{"compound": "Au₂GaMn", "space_group": "Pmmm", "method": "WC", "net spin moment [μB/atom]": 0.0}
{"compound": "W2CoPtNi2", "space_group": "P4mm", "method": "DFT-PBEsol", "mean atomic volume [Å³/atom]": 13}
{"compound": "PrNiO2", "space_group": "P4/mmm", "method": "DFT-r2SCAN", "net spin moment [μB/atom]": 0.7}
{"compound": "FeRu₆Zn", "space_group": "P4/mmm", "method": "DFT-PBEsol", "mass density [g/cm3]": 11.63, "mean distance to the closest neighbouring atom [Å]": 2.598, "lattice parameter a [Å]": 3.710, "unit-cell parameter c [Å]": 7.543, "mean bond length between the Ru site and its 12 nearest neighbours [Å]": 2.639}
{"compound": "AgCrPd₂", "space_group": "P4/mmm", "system": "at 16 GPa", "method": "PBEsol+SOC", "density of states N(E) averaged over approximately EF ± 0.2 eV [states/eV per atom]": 0.734, "highest spin moment of any atom [μ_B]": 3.045, "largest single-atom μ_orb (magnitude) [μ_B]": 0.014}
{"compound": "Ca₂Rh₃Zn", "space_group": "R3̄m", "method": "DFT-r2SCAN", "enthalpy of formation [eV per atom]": -0.5}
{"compound": "Zr2S3", "space_group": "C2/m", "system": "-2.25% uniaxial strain along [100]", "method": "DFT (LDA)", "density of states N(E) averaged over approximately EF ± 0.2 eV [states/eV per atom]": 0.468}
{"compound": "O₅PbSr₄", "space_group": "C2/m", "method": "PET-MAD-S 1.6 (machine-learned potential)", "remark": "without LO-TO splitting", "highest-frequency Γ mode without LO–TO splitting [cm-1]": 392}
{"compound": "Ba₃O₈Rh₂Sr", "space_group": "P3̄m1", "method": "MACE-MPA-0 (machine-learned potential)", "mean atomic volume [Å³/atom]": 18}
{"compound": "Ag₂S₃SeSnSr", "space_group": "P2", "method": "MN15", "theoretical band-gap energy [eV]": 2.6}
{"compound": "GaInO₆W", "space_group": "P3̄1c", "method": "B3PW91", "theoretical lowest direct bandgap [eV]": 4.612}
{"compound": "Co", "space_group": "R3̄m", "measured": "Co (P63/mmc): ordered moment = 1.72 μB (for Co, 0 K, neutron diffraction)", "method": "DFT (LDA)", "density of states N(E) averaged over approximately EF ± 0.2 eV [states/eV per atom]": 1.019, "Fermi-surface average of vF [10⁵ m/s]": 3.088, "near-EF spin polarization [%]": -53.47, "highest spin moment of any atom [μ_B]": 1.569}
{"compound": "C6H18BGaO", "space_group": "P21/c", "method": "rVV10", "conduction-band effective mass [m₀]": 0.88}
{"compound": "Cl₃OW", "space_group": "C2/m", "measured": "Cl3OW (phase not stated): formation enthalpy = -694.1 kJ/mol (single crystal)", "method": "r²SCAN+rVV10", "enthalpy of formation [eV per atom]": -1.4}
{"compound": "Fr₂H₆Hf", "space_group": "P3̄m1", "method": "DFT-r2SCAN", "elastic modulus C33 [GPa]": 16.95, "elastic modulus C44 [GPa]": 9.40, "νH": 0.236, "vL (polycrystal) [km s⁻¹]": 2.108, "polycrystalline transverse sound velocity [km s⁻¹]": 1.238, "ΘD (elastic) [K]": 148.7}
{"compound": "In₃P₂Sb", "space_group": "I4/mmm", "system": "at 2 GPa", "method": "DFT-HSE06", "mean atomic volume [Å³/atom]": 23}
{"compound": "C₁₈H₈N₄O₂", "space_group": "C2/m", "method": "HSE06+D3", "minimum first-shell coordination distance d_min of C [Å]": 1.083, "longest C bond length in the first coordination shell [Å]": 1.480}
{"compound": "F₆SnSr", "space_group": "R3̄m", "method": "DFT-r2SCAN", "hole effective mass (harmonic mean over directions) [m₀]": 2.719}
{"compound": "LuPd₄", "space_group": "I4/m", "method": "optB88-vdW", "density of states N(E) averaged over approximately EF ± 0.2 eV [states/eV per atom]": 0.428}
{"compound": "CdCs₂MgP₂", "space_group": "P4̄m2", "method": "DFT-PBEsol", "mean atomic volume [Å³/atom]": 28}
{"compound": "AgLa₃N₃", "space_group": "P4/mmm", "method": "DFT-HSE06", "lowest optical-branch frequency at the BZ center (negative for an imaginary mode) [cm-1]": 91.00}
{"compound": "CoIr₄Pd₃Sr₈", "space_group": "R3m", "method": "rVV10", "remark": "doubtful: it includes the strain energy of another functional's geometry", "enthalpy of formation [eV per atom]": -0.3}
{"compound": "ZnSe", "space_group": "Fm-3m", "method": "AM05", "density of states N(E) averaged over approximately EF ± 0.2 eV [states/eV per atom]": 0.360, "Fermi-surface average of vF [10⁵ m/s]": 4.771}
{"compound": "Al₃TaTi₂", "space_group": "Cmmm", "system": "-3.6% uniaxial strain along [100]", "method": "DFT-r2SCAN", "R at 589 nm [%]": 50.21, "n at 589 nm": 2.977, "extinction coefficient at 589 nm": 2.846, "n at 193 nm": 2.134, "extinction coefficient at 193 nm": 2.462}
{"compound": "GdOPPt", "space_group": "P4/nmm", "method": "LDA (VWN)", "density of states N(E) averaged over approximately EF ± 0.2 eV [states/eV per atom]": 0.427, "near-EF spin polarization [%]": -23.53, "highest spin moment of any atom [μ_B]": 6.849}
{"compound": "Sc3Fe2Ru6Ni", "space_group": "R-3m", "system": "on the lattice of Sc3Fe2Co6Ni", "method": "DFT-PBEsol", "net spin moment [μB/atom]": 0.2}
{"compound": "B₂NP", "space_group": "Pmn2₁", "method": "DFT-PBEsol", "remark": "without LO-TO splitting", "highest-frequency Γ mode without LO–TO splitting [cm-1]": 996}
{"compound": "Al₂S₅SeZn₃", "space_group": "R3", "system": "+3% biaxial strain in the (0001) plane", "method": "revPBE0", "absorption edge at α = 10 μm⁻¹ [eV]": 4.926, "R at 589 nm [%]": 14.21, "n at 589 nm": 2.210, "extinction coefficient at 589 nm": 0.000, "n at 193 nm": 3.288, "extinction coefficient at 193 nm": 0.953}
{"compound": "S₃Sb₂", "system": "2D sheet, -1.6% uniaxial strain along a shortest lattice vector", "method": "HSE06@PBE", "IP [eV]": 5.8}
{"compound": "FeGaMn", "space_group": "Pnma", "method": "SevenNet-l3i5 (machine-learned potential)", "lowest optical-branch frequency at the BZ center (negative for an imaginary mode) [cm-1]": 38.81}
{"compound": "PtSe₂", "space_group": "P2₁/c", "method": "rev-vdW-DF2", "B0 [GPa]": 41}
{"compound": "C₂SeSnTi₄", "space_group": "P6̄m2", "method": "DFT (LDA)", "theoretical band-gap energy [eV]": 0.0}